DFT results

With DFT (r2SCAN), we obtain for MgGa4Al (C2/m) an absorption of a small sphere in water (400 to 700 nm) of 4.7 μm²/μm³ and an absorption of a small sphere in water (700 to 1350 nm) of 1.3 μm²/μm³.